DFT results

According to r2SCAN meta-GGA, an In atom (bonded to 5 O; to 6 O without the defect; 3.93 Å from the defect) at interstitial H (charge +1; as a hydroxyl; nearest metals Zn at 2.3 Å, In at 2.6 Å, Ga at 2.7 Å, In at 2.7 Å and In at 2.9 Å) in amorphous 4:1:1 indium-gallium-zinc oxide (remark: such values missed their lab check, which had only other elements; a learned potential made the glass; includes a lasting rearrangement of the glass; the sign means little, as η is near 1) has a QCC C_Q for In-115 of 71 MHz and an EFG asymmetry parameter η of 0.99.